DFT results

Cu2SrBaS2F2 in P4mm | r²SCAN (remark: without LO-TO splitting) | highest-frequency Γ mode without LO–TO splitting: 310 cm-1
CoPdP in P4/nmm | GGA-PBEsol | density of states within about 0.2 eV of the Fermi energy: 0.250 states/eV per atom | ħω_p (directional average): 2.520 eV | ħω_p,ab: 2.509 eV | c-axis unscreened plasma energy: 2.542 eV | direction-averaged ρλ: 32.48 10⁻¹⁶ Ω m² | resistivity–mean free path product in the basal plane: 31.56 10⁻¹⁶ Ω m²